First-principles data

Calculations on Bi3AuCo (space group P2_1/m, #11) with rSCAN yield a DOS near E_F (about ±0.2 eV) of 0.556 states/eV per atom. With PBEsol, we obtain for Cu2BaAs2 (space group P4/nmm, #129) a DOS near E_F (about ±0.2 eV) of 0.382 states/eV per atom. With PBEsol, we obtain for Mo2W5 (space group R-3m) a DOS near E_F (about ±0.2 eV) of 0.491 states/eV per atom, a Voigt–Reuss–Hill shear modulus of 149.6 GPa, an aggregate Young's modulus Y (VRH) of 386.8 GPa, a c11 of 505.1 GPa, a c12 of 207.3 GPa and a c13 of 221.0 GPa. With PBEsol, we obtain for AlCu7 (space group P-6m2, #187) (same cell size and shape as Zn7Al) a DOS near E_F (about ±0.2 eV) of 0.312 states/eV per atom. Calculations on AuNb (space group P4/mmm, #123) with WC yield a DOS near E_F (about ±0.2 eV) of 0.855 states/eV per atom and an average electron speed at the Fermi level of 5.284 10⁵ m/s. Calculations on WTa3 (space group Immm, #71) with HSEsol+SOC yield a DOS near E_F (about ±0.2 eV) of 0.747 states/eV per atom and an average electron speed at the Fermi level of 5.598 10⁵ m/s. With WC, we obtain for Pb2BeSSe2 (space group P-3m1, #164) a DOS near E_F (about ±0.2 eV) of 0.063 states/eV per atom. With rVV10, we obtain for Si5Ge3Sn2 (space group R3m, #160) (under 4 GPa) a DOS near E_F (about ±0.2 eV) of 0.082 states/eV per atom.